First-principles data

A C atom (in CH4, which has no bond to the surface; bonded to 4 H) of reacted CH3 (turned into CH4 (with H from the slab, with no bond to the surface)) on ruthenium (0001) bearing a complete H adlayer in the fcc positions (coverage 0.99 × 10¹⁴ cm⁻²) was studied in RPBE ΔSCF on r2SCAN+rVV10 geometries (remark: not checked against measurements; other products may be lower), where its C 1s chemical shift from carbon bonded to 4 H in the free CH4 molecule, vacuum-referenced by adding the adsorbate-free surface's work function equals -1.82 eV.

Within r2SCAN, a Ga atom (bonded to 4 O; 3.82 Å from the defect) at interstitial H (charge +1; as a hydroxyl; nearest metals Ga at 2.4 Å, Zn at 2.6 Å, Ga at 2.6 Å, In at 2.7 Å and In at 2.7 Å) in a-InGaZnO4 (cooling rate 270 K/ps) (remark: not checked against measurements; a learned potential made the glass; without the cell's charged background, about 0.2 eV higher per unit of positive charge; with the core hole its sign may differ) is found to have a Ga 1s binding energy shift in the initial-state approximation, relative to the Ga mean in the pristine film of 0.22 eV and an initial-state Ga 1s core-level binding energy shift relative to the same atom in the defect-free structure of -0.03 eV.

The reaction O-H* + Hf(NMe2)4 → O-Hf(NMe2)3* + HNMe2 (Hf(NMe2)4 = tetrakis(dimethylamido)hafnium) at a full inhibitor layer of 3-hexyne (bound by hexyne + H* → C6H11*; 2.8 per nm²), less one molecule per cell, on Cu2O(100) with a bridging OH density of 5.6 nm⁻², as a model of the native oxide on Cu (1.43 nm² surface unit cell) was studied in rev-vdW-DF2//r2SCAN+rVV10 (remark: not checked against measurements), where its apparent activation energy relative to the separated reactants equals -0.02 eV, its transition-state energy relative to the adsorbed state equals 0.69 eV, its ΔE_rxn (separated reactants → adsorbed products) equals -0.79 eV and its overall reaction energy, separated reactants to separated products equals -0.59 eV.

The band of the antisymmetric B-H stretch of BH2 bonded to Si (one mode per cell) at the reacting site after the step BH3(g) → BH2* + H* (at two bonded surface atoms (bare Si and bare Si)) on otherwise H-covered Si(110) (1.3 nm² cell) was studied in r2SCAN+rVV10 (remark: not checked against measurements; this method's intensities are noisy on Si and Ge, and weak ones by twofold or more; the product may have lower forms), where its surface-normal component of the infrared intensity per cell equals 1.0 km/mol.

Within r2SCAN + defect scattering theory, off-center F on the Pt site in platinum silicide in Pnma, #62 (remark: not checked against measurements; the crystal distorts easily, so it may depend on the cell) is found to have an average residual resistivity per at.% over crystal directions, dilute limit of 26.8 μΩ cm per at.%.

Within PBEsol, S substituting for Ti at the coincidence interface of C54 TiSi2(001) with bcc Ta(110) (one solute per 1.18 nm² of interface, 6:15 commensurate surface cells, twist angle 10.7°, in-plane strains of 1.6% and 0.2% in Ta, axes chosen so that a < b < c) (remark: the same calculation in r2SCAN missed its lab check; an idealized interface, with no sites tried inside the Ta; the conductor would break within itself first) is found to have a Δ(2γ_int) per solute atom in the Rice-Wang model, solute on the TiSi2 fracture surface (negative = embrittling) of -1.17 eV.

Within r2SCAN, an unsupported (111) film with a thickness of 1.15 nm, made of aluminum in Fm-3m, #225 (5 atomic layers thick, top surface covered by an ordered fluorine overlayer at 7.3 atoms nm⁻²) is found to have a relaxed interlayer spacing d_1,2 (layers numbered from the top) of 2.441 Å, a relaxed interlayer spacing d_2,3 (layers numbered from the top) of 2.347 Å and a relaxed interlayer spacing d_3,4 (layers numbered from the top) of 2.301 Å.

The reaction La* + 3 F* + CH3COOH(g) → La vacancy + LaF2(CH3COO)(g) + HF(g) at a top La atom (originally bonded to 9 F) on (0001)-oriented LaF3 surface (surface unit cell of 1.33 nm²) was studied in RPBE//r2SCAN+rVV10 (remark: r2SCAN+rVV10 missed its lab check on which materials etch), where its ΔE_overall per atom removed equals 3.00 eV.

Interstitial Al in Pb2ZrTiO6 in R3m was studied in HSE06 (remark: a lower state may be missing; a charge may not be stable; the host's gap is unsure; this method missed its lab check), where its ε(2+/3+) − Ev equals 3.27 eV and its Ec − ε(2+/3+) equals 0.66 eV.

An O atom (neighbours Zn at 1.93 Å (which has 4 O), Zn at 1.96 Å (5 O), In at 2.12 Å (5 O), Zn at 2.32 Å (5 O)) in amorphous oxide with a metal composition of In:Ga:Zn = 4:2:3 (melt-quench model no. 4, without defects, 1 eV smearing, energy calibration from the experimental ZnO peak position) was studied in r2SCAN with a full core hole (remark: not checked against measurements; a learned potential made the glass), where its peak absorption cross section at the oxygen K edge (1st peak out of 4) equals 0.83 Mb, its O K-edge XANES peak height (absolute cross section, 2nd of 4 peaks) equals 1.02 Mb, its maximum cross-section of the 3rd of 4 peaks in the O K-edge absorption spectrum equals 0.71 Mb and its O K-edge NEXAFS peak height (absolute cross section, 4th of 4 peaks) equals 0.59 Mb.

Within PBE0-D3(BJ)//ωB97X-D3(BJ), the gas-phase dissociative ionization e⁻ + MoCl4(OEt) → MoCl4⁺ + OEt + 2 e⁻ (remark: not checked against measurements; a structure keeps a stray imaginary mode) is found to have a 0 K thermochemical threshold energy of 10.97 eV.

Within HSE06 on r2SCAN geometries, a Zn atom (bonded to 4 O at 1.96 to 2.03 Å) (the lower in coupling of 2 such) in non-crystalline Ga-Zn oxide of metal composition Ga:Zn = 1:5 (defect-free, melt-quenched sample 1) (remark: such values missed their lab check; a learned potential made the glass) is found to have a C_Q (e²qQ/h) of ⁶⁷Zn of -18.3 MHz.

silver at the Σ13 (510)[001] symmetric tilt boundary of face-centered cubic Cu (substitutional at the most open Cu site, one solute per 0.98 nm²) was studied in r2SCAN (remark: this method missed its lab check), where its E_seg vs. substitutional solute in bulk Cu (E_seg < 0: segregation favored) equals -0.89 eV.

One N2 molecule in amorphous SiBCN with 8% H (modelled as Si28B24N54C8H10) (at one cell's bottleneck, in a ring of 3 Si, 4 B, 1 C and 6 N atoms, centred 1.4 Å from the nearest atom of the undisturbed glass, closest contact N to H 1.91 Å) was studied in r2SCAN+rVV10 (remark: the glass is a bond-switching model; for the intact gas, which may also react with the glass), where its jump length across the barrier equals 11 Å, its largest net host-atom displacement for the hop across the barrier equals 0.1 Å, its energy barrier for that single jump from its higher-energy side at coarser settings equals 2.36 eV and its ETS − E(deeper site) for that single hop at coarser settings equals 2.37 eV.

the gas-phase dissociative electron attachment e⁻ + SiF2Br2 → SiF2Br⁻ + Br was studied in CCSD(T)//ωB97X-D3(BJ) (remark: not checked against measurements), where its 0 K thermochemical threshold energy equals 1.33 eV.

Within transition-state theory on r2SCAN+rVV10, the reaction Ti-O + H2 → Ti-H + H-O of one molecule with one Ti-O bond in amorphous-phase TiO2 (one bond chosen for a low-lying TS, d(Ti–O) = 1.87 Å, ∠Ti–O–Ti = 101° and 124° from this bond, 5 O on the attacked Ti, 3 Ti on the leaving O) (remark: not checked against measurements; a learned potential made the glass; other bonds change too; may be several orders of magnitude too high; the search is unsure in glasses with a metal; reducing the cations instead may be far more favourable; includes the molecule's move from another atom, where it may react more easily; the attacked bond doesn't fully break; no tunnelling or back reaction) is found to have a log10 of the rate constant in s⁻¹ from the pre-reaction complex at 25 °C of 7.2.